1. NiAg [R3̄m, #166]: DFT (PBEsol) min. optical phonon freq. at Γ (imag. as negative) 113.5 cm-1